{"formula": "monoclinic HfO2", "case": "iridium interstitial defect, total magnetization (μB): 1 for q = +2, 0 for q = +1", "xc": "HSE06 + one-dimensional multiphonon theory", "remark": "the host also self-traps holes; from an extrapolated curve; depends on where the coupling is taken; such values missed their lab check badly, and real capture can be far faster", "direct non-radiative multiphonon capture cross-section for holes at room temperature, defect initially in charge state +1 [cm²]": 1.9e-22, "direct non-radiative multiphonon capture cross-section for holes at 150 K, defect initially in charge state +1 [cm²]": 3.4e-24, "direct non-radiative multiphonon capture cross-section for holes at 450 K, defect initially in charge state +1 [cm²]": 3.7e-21, "hole capture coefficient Cp at room temperature by direct multiphonon capture, initial charge state +1 [cm³/s]": 1.3e-15, "thermal activation energy of σp near 300 K, hole capture by the defect in charge state +1 [eV]": 0.18}